| Compound | Space group | Case | Method | Remark | Result |
|---|---|---|---|---|---|
| the gas-phase dissociative electron attachment e⁻ + SiH3(NMe2) → SiH2(NMe2) + H⁻ | - | - | r2SCAN-D4//ωB97X-D3(BJ) | not checked against measurements | thermochemical threshold at 0 K 2.88 eV |
| c-In<sub>2</sub>O<sub>3</sub> | - | Mo-on-In substitution, charge +3, on the In site with 6 O at 2.13 to 2.23 Å, atom: In with 6 O at 2.13 to 2.42 Å, 3.5 Å from the defect | HSE06 ΔSCF on r2SCAN geometries | such values missed their lab check, which had only other elements | In 3d core-level shift relative to the same site in the perfect crystal 1.23 eV; In 3d binding energy minus its site-averaged value in the defect-free lattice 1.18 eV |
| the gas-phase dissociation PhSH → C6H5S (SMILES [S]c1ccccc1) + H | - | parent molecule: benzenethiol | r2SCAN-D4//ωB97X-D3(BJ) | not checked against measurements | dissociation energy at 0 K 3.27 eV |
| P42/nmc-phase Hf<sub>0.5</sub>Zr<sub>0.5</sub>O<sub>2</sub> with 6.25% Gd and 3.12% Ce cation substitution, compensated by vacancies on 1.56% of the O sites | - | stress-free, one quasi-random Zr15Hf14Gd2CeO63 cell | DFT (LDA) | the same calculation in r2SCAN+rVV10 missed its lab check | E − E_Pca2_1 -4.1 meV per formula unit |
| layered hexagonal (held flat) GaN with Sc on 58.3% of the cation sites | - | stress-free, one quasi-random Sc28Ga20N48 cell | r2SCAN+rVV10 | - | Sc effective coordination number 4.8; mean bond distance of Sc to its bonded neighbours 2.141 angstrom; Ga effective coordination number 4.3; mean bond distance of Ga to its bonded neighbours 2.033 angstrom; N effective coordination number 4.5; mean bond distance of N to its bonded neighbours 2.094 angstrom |
| polar orthorhombic (Pca21) HfO2 with Ca on 3.12% of the cation sites and compensating vacancies on 1.56% of the O sites | - | (111) film at +2% biaxial strain, one quasi-random Hf31CaO63 cell, single domain, axis 1 the long one and 3 along the polarization as counted from fluorite | DFT (PBEsol) | not checked against measurements | C11 298 GPa; C22 365 GPa; C33 368 GPa; C23 115 GPa; C13 86 GPa; C12 112 GPa |
| zinc-blende Si<sub>0.5</sub>Ge<sub>0.5</sub> | F-43m, #216 | complex of a C-on-Si substitution and the Si vacancy, an ordered alloy, net spin 0 μB at charge 0 and 1 μB at charge -1 | hybrid DFT (HSE06) | the same atoms are lower as another defect; the spin is unsure; such values missed their lab check | Franck–Condon energy E<sub>FC</sub> in final charge state 0, from the ground-state geometry of initial charge state -1 0.19 eV; Huang–Rhys factor for lattice relaxation after the charge-state change -1 → 0, evaluated in charge state 0 18; ħω_eff, charge state q = 0, along the 0/-1 configuration coordinate 11 meV; Franck–Condon energy E<sub>FC</sub> in final charge state -1, from the ground-state geometry of initial charge state 0 0.13 eV; Huang–Rhys factor for lattice relaxation after the charge-state change 0 → -1, evaluated in charge state -1 19; ħω_eff, charge state q = -1, along the 0/-1 configuration coordinate 7 meV |
| CH<sub>4</sub> adsorbed on (10-11)-oriented ε-TaN terminated by nitrogen atoms | - | - | detailed balance with unit sticking on optB88-vdW//rev-vdW-DF2 | the same calculation in rev-vdW-DF2 missed its lab check on binding energies | log10 k<sub>des</sub>(200 °C) in s⁻¹ 9.9; log10 k<sub>des</sub>(300 °C) in s⁻¹ 10.6; log10 k<sub>des</sub>(400 °C) in s⁻¹ 11.1 |